Compound & Space group & Method & Magnetization M [μB per atom] \\
\hline
Fe(O2)F6 & P-1 & r2SCAN+rVV10 & 0.11 \\
SrPb₃ & Pm-3m & DFT-r2SCAN & 0.00 \\
Mn₂IBr₂F & Cm & r2SCAN+rVV10 & 0.00 \\
K₅Cu₃Br₉ & Cm & r2SCAN+rVV10 & 0.00 \\